Computed values

- Pd$_6$Si$_2$Ge [P3, #143], neutral V$_{\mathrm{Pd}}$ center (4-fold site), 27-atom supercell, elemental reference states: DFT (PBEsol) E$_{form}$ 1.61 eV
- W$_2$MoN$_3$ (tungsten molybdenum nitride) [P$\bar{6}$m2, #187], neutral V$_{\mathrm{N}}$ center (next to 6 W), 24-atom supercell, elemental reference states: DFT (PBEsol) E$_{form}$ 0.56 eV
- TiSn$_3$O$_8$ (titanium tin oxide) [C222, #21], neutral Ti$_{\mathrm{Sn}}$ center (site 1 of 2), 36-atom supercell, elemental reference states: SevenNet-0 (machine-learned potential) E$_{form}$ -3.99 eV
- GaAlP2 [P-4m2], neutral Al-on-Ga antisite, 32-atom cell, from the pure elements: DFT-LDA (remark: doubtful: it includes the strain energy of another functional's geometry) E$_{form}$ -0.44 eV
- TaWSSe$_3$ [P3m1, #156], neutral S$_{\mathrm{W}}$ center, 24-atom supercell, elemental reference states: PET-OMat-S (machine-learned potential) (remark: doubtful: it includes the strain energy of another functional's geometry) E$_{form}$ 5.34 eV
- Cu2TlTe2 [I4/mmm], neutral Cu interstitial, 25-atom cell, from the pure elements: r2SCAN meta-GGA E$_{form}$ 0.39 eV
- Ti2SO [Imm2], neutral O vacancy, 32-atom cell, from the pure elements: DFT-LDA (remark: doubtful: it includes the strain energy of another functional's geometry) E$_{form}$ 5.84 eV
- Ta3NbSi4C8 [P3m1], neutral C vacancy (site 1 of 8), 48-atom cell, from the pure elements: DFT (PBE) E$_{form}$ 1.09 eV
- stannite Cu2HgGeS4 [I-42m], neutral Hg vacancy, under +1.5% of biaxial strain in the (001) plane, 32-atom cell, from the pure elements: MACE-MPA-0+D3(BJ) (machine-learned potential) E$_{form}$ 0.83 eV
- Mg$_6$CdZnO$_8$ (magnesium cadmium zinc oxide) [P2/m, #10], neutral V$_{\mathrm{Mg}}$ center (site 4 of 4), 32-atom supercell, elemental reference states: DFT (PBEsol) E$_{form}$ 8.39 eV
- In$_4$GaP$_5$ (indium gallium phosphide) [Cm, #8], neutral V$_{\mathrm{In}}$ center (site 4 of 4), 30-atom supercell, elemental reference states: DFT (PBE) (remark: doubtful) E$_{form}$ 3.99 eV
- Sn$_2$GeSiO$_8$ [P2/m, #10], neutral V$_{\mathrm{Sn}}$ center, 48-atom supercell, elemental reference states: r2SCAN meta-GGA (remark: doubtful: it includes the strain energy of another functional's geometry) E$_{form}$ 11.92 eV
- Ba2HfZrO6 [Fm-3m], neutral Zr-on-Hf antisite, 40-atom cell, from the pure elements: PET-OMat-S (machine-learned potential) E$_{form}$ 0.45 eV
- Cs2Rb2Cl3Br [Pmm2], neutral Cl vacancy (next to 2 Br, 4 Cl, 4 Cs and 4 Rb), under +0.8% of biaxial strain in the (100) plane ({110} on the underlying tetragonal axes), 32-atom cell, from the pure elements: DFT-LDA (remark: doubtful: it includes the strain energy of another functional's geometry) E$_{form}$ 5.46 eV
- Ge$_7$Si$_5$ [Cm, #8], neutral V$_{\mathrm{Si}}$ center (site 4 of 5), 36-atom simulation cell, Ge-rich chemical potentials: DFT (PBE) E$_{form}$ 2.62 eV
- WMoSTe3 [P3m1], neutral S interstitial, 24-atom cell, from the pure elements: DFT (PBE) (remark: doubtful: it includes the strain energy of another functional's geometry) E$_{form}$ 3.04 eV
- InGa$_2$AlO$_6$ (indium gallium aluminum oxide) [R3, #146], neutral Ga$_{\mathrm{i}}$ center, 40-atom supercell, elemental reference states: PET-OMat-S+D3(BJ) (machine-learned potential) E$_{form}$ 5.91 eV
- TaTi$_3$Si$_3$Ge [Pmm2, #25], neutral Si$_{\mathrm{Ti}}$ center (site 3 of 3), 32-atom supercell, elemental reference states: r2SCAN+SOC (remark: doubtful: it includes the strain energy of another functional's geometry) E$_{form}$ 1.67 eV
- Zr$_6$CN$_5$ [P2/m, #10], neutral V$_{\mathrm{Zr}}$ center (site 1 of 4), 24-atom supercell, elemental reference states: DFT-LDA (remark: doubtful: it includes the strain energy of another functional's geometry) E$_{form}$ 4.25 eV
- Mg-Ag-Zn compound MgAg$_6$Zn [P4/mmm, #123], neutral V$_{\mathrm{Ag}}$ center (next to 8 Ag and 4 Zn), 32-atom supercell, elemental reference states: DFT (PBEsol) E$_{form}$ 0.78 eV
- hexagonal WSi2 [P6222], neutral W vacancy, 27-atom cell, W-rich: DFT (PBEsol) E$_{form}$ 2.16 eV
- ScLiSn [F-43m], neutral Sc vacancy, 24-atom cell, from the pure elements: PET-OMat-S (machine-learned potential) E$_{form}$ 0.71 eV
- potassium iron trifluoride (KFeF$_3$) [I4/mcm, #140], neutral V$_{\mathrm{K}}$ center, 30-atom supercell, elemental reference states: DFT (PBEsol) E$_{form}$ 1.93 eV
- Ge3N4 [P31c], neutral N vacancy (site 1 of 4), 28-atom cell, N-rich: DFT-LDA (remark: doubtful: it includes the strain energy of another functional's geometry) E$_{form}$ 3.24 eV